We ran RPBE on the (001) surface plane of bcc chromium metal (10.0 Å slab) (remark: doubtful: it includes the strain energy of another functional's geometry) and found that its surface energy is 3.43 J/m². Experiment gives Cr (bcc, Im-3m) a mean surface energy of 2.2 J/m².